Simulation summary

Calculations on RbPtP (rubidium platinum phosphide) (P-6m2) with r2SCAN+rVV10 yield a wavelength (dip in reflectance) of 400 nm and a reflectance (dip in reflectance) of 21 %.
Calculations on Y4Se3 (yttrium selenide) (R-3m) with r2SCAN+rVV10 yield a formation energy of -1.73 eV/atom.
With r2SCAN, we obtain for Y2Cu3Au intermetallic (Imm2) a mean Bader charge (Y) of 1.75 e, a mean Bader charge (Cu) of -0.72 e and a mean Bader charge (Au) of -1.36 e.
With r2SCAN, we obtain for Ti6MoRu (I4/mmm) a unscreened plasma energy of free electrons of 3.88 eV, a least unscreened plasma energy over polarisations of 2.70 eV, a lowest plasmon of 9.93 eV, a sunlight absorbed by an opaque piece of 41 %, a daylight through a 10 nm film of 16 % and a width of hyperbolic range of 0.00 eV.